PBEsol+DMFT run on Pd5S [No. 12] finished: computed band gap = 0.00 eV